## L12 PtFe$_{3}$ [Pm-3m]
SevenNet-l3i5 (machine-learned potential) results
bulk modulus B: 161 GPa

## tetragonal Zn$_{4}$InAs$_{3}$ [P4/mmm]
PBEsol results
bulk modulus B: 43 GPa

## tetragonal NbTi$_{2}$Sr$_{3}$O$_{9}$ [P4/mmm]
SevenNet-l3i5 (machine-learned potential) results
bulk modulus B: 160 GPa

## rhombohedral Cu$_{2}$AgPt [R-3m]
EAM (force field) results
bulk modulus B: 138 GPa